Pd1 Rh5 Zn6 [Cmmm]; r2SCAN; mean Bader charge (Rh) -0.48 e; mean Bader charge (Pd) -0.43 e; mean Bader charge (Zn) 0.47 e
Mn1 O4 Rh1 [P21/c]; r2SCAN+U; mean Bader charge (Mn) 2.05 e; mean Bader charge (Rh) 1.73 e; mean Bader charge (O) -0.94 e
Ag3 Ga1 Mg1 [P21/c]; r2SCAN; mean Bader charge (Mg) 1.55 e; mean Bader charge (Ag) -0.50 e; mean Bader charge (Ga) -0.05 e
Pt1 Sr1 Zn2 [R3m]; r2SCAN; mean Bader charge (Sr) 1.39 e; mean Bader charge (Pt) -1.49 e; mean Bader charge (Zn) 0.05 e
F5 Fr2 O1 Tl1 Zr1 [I4mm]; r2SCAN; mean Bader charge (Fr) 0.92 e; mean Bader charge (Tl) 0.83 e; mean Bader charge (Zr) 2.73 e; mean Bader charge (O) -1.29 e; mean Bader charge (F) -0.82 e
rhombohedral graphite (C) [R-3m]; r2SCAN+rVV10; mean Bader charge (C) 0.00 e
CuNiFe2Cr8S16 [R3m]; r2SCAN; mean Bader charge (Cu) 0.61 e; mean Bader charge (Ni) 0.70 e; mean Bader charge (Fe) 1.21 e; mean Bader charge (Cr) 1.40 e; mean Bader charge (S) -0.93 e
La1 O4 V1 [I41/a]; r2SCAN; mean Bader charge (La) 2.28 e; mean Bader charge (V) 2.29 e; mean Bader charge (O) -1.14 e
F6 Rb2 Tc1 [P-3m1]; r2SCAN; mean Bader charge (Rb) 0.93 e; mean Bader charge (Tc) 2.39 e; mean Bader charge (F) -0.71 e
Ga1 Sb3 Zr5 [P63/mcm]; r2SCAN; mean Bader charge (Zr) 1.16 e; mean Bader charge (Ga) -1.17 e; mean Bader charge (Sb) -1.54 e
Cu1 Si1 Zr2 [P21/m]; r2SCAN; mean Bader charge (Zr) 1.44 e; mean Bader charge (Cu) -1.38 e; mean Bader charge (Si) -1.50 e
Na5CaH7 [Cmcm]; r2SCAN; mean Bader charge (Na) 0.82 e; mean Bader charge (Ca) 1.49 e; mean Bader charge (H) -0.80 e
Cu1 La1 Pd1 Sn2 [P21/m]; r2SCAN; mean Bader charge (La) 1.57 e; mean Bader charge (Pd) -1.04 e; mean Bader charge (Cu) -0.39 e; mean Bader charge (Sn) -0.07 e
ScZrPd14 [P4/mmm]; r2SCAN; mean Bader charge (Sc) 1.67 e; mean Bader charge (Zr) 1.84 e; mean Bader charge (Pd) -0.25 e
ScTaV2O6 [R3]; r2SCAN+U; mean Bader charge (Sc) 2.07 e; mean Bader charge (Ta) 2.94 e; mean Bader charge (V) 1.58 e; mean Bader charge (O) -1.36 e
Nb5Ru6Sb [Immm]; r2SCAN; mean Bader charge (Nb) 1.13 e; mean Bader charge (Ru) -0.98 e; mean Bader charge (Sb) 0.22 e
Ti4C3N [R-3m]; r2SCAN; mean Bader charge (Ti) 1.82 e; mean Bader charge (C) -1.84 e; mean Bader charge (N) -1.74 e
Ba2Pt4InSn [P-3m1]; r2SCAN; mean Bader charge (Ba) 1.34 e; mean Bader charge (Pt) -0.96 e; mean Bader charge (In) 0.60 e; mean Bader charge (Sn) 0.55 e
F5 Hf1 Rb1 [Cmce]; r2SCAN; mean Bader charge (Rb) 0.93 e; mean Bader charge (Hf) 2.93 e; mean Bader charge (F) -0.77 e
Al2 Ru3 Ta1 [P4/mmm]; r2SCAN; mean Bader charge (Ta) 1.40 e; mean Bader charge (Ru) -1.77 e; mean Bader charge (Al) 1.95 e
CuC10N2H8Cl4 [P-1]; r2SCAN+rVV10; mean Bader charge (N) -1.32 e; mean Bader charge (H) 0.12 e; mean Bader charge (Cu) 1.06 e; mean Bader charge (C) 0.23 e; mean Bader charge (Cl) -0.44 e
As1 Ba1 Pd1 [I41md]; r2SCAN+rVV10; mean Bader charge (Ba) 1.30 e; mean Bader charge (Pd) -0.51 e; mean Bader charge (As) -0.79 e
Al2 Cu1 Ru1 [P4/mmm]; r2SCAN; mean Bader charge (Ru) -2.75 e; mean Bader charge (Cu) -1.06 e; mean Bader charge (Al) 1.90 e
As1 F1 O4 Sn1 [Pnma]; r2SCAN; mean Bader charge (Sn) 2.77 e; mean Bader charge (As) 2.92 e; mean Bader charge (O) -1.23 e; mean Bader charge (F) -0.76 e
Cr1 Ga3 Ge2 Sc3 [P-62m]; r2SCAN; mean Bader charge (Sc) 1.49 e; mean Bader charge (Cr) -0.04 e; mean Bader charge (Ga) -0.48 e; mean Bader charge (Ge) -1.50 e
Ba6AsSe2Br3 [C2/m]; r2SCAN+rVV10; mean Bader charge (Ba) 1.30 e; mean Bader charge (As) -1.95 e; mean Bader charge (Se) -1.53 e; mean Bader charge (Br) -0.93 e
Bi3 Sr1 [Pm-3m]; r2SCAN+rVV10; mean Bader charge (Sr) 1.34 e; mean Bader charge (Bi) -0.45 e
Cr1 Li3 Pu2 S6 [C2/m]; r2SCAN; mean Bader charge (Li) 0.91 e; mean Bader charge (Cr) 1.42 e; mean Bader charge (Pu) 1.80 e; mean Bader charge (S) -1.29 e
Cs2 Mo2 O7 [C2/m]; r2SCAN+rVV10; mean Bader charge (Cs) 0.91 e; mean Bader charge (Mo) 2.68 e; mean Bader charge (O) -1.02 e
CoFeSb4O12 [Cmmm]; r2SCAN+U; mean Bader charge (Co) 1.47 e; mean Bader charge (Fe) 1.54 e; mean Bader charge (Sb) 3.10 e; mean Bader charge (O) -1.28 e
Mg4SnS6 [Cc]; r2SCAN; mean Bader charge (Mg) 1.69 e; mean Bader charge (Sn) 1.58 e; mean Bader charge (S) -1.39 e
BaMg3Ga [P21/m]; r2SCAN; mean Bader charge (Ba) 0.99 e; mean Bader charge (Mg) 0.73 e; mean Bader charge (Ga) -3.18 e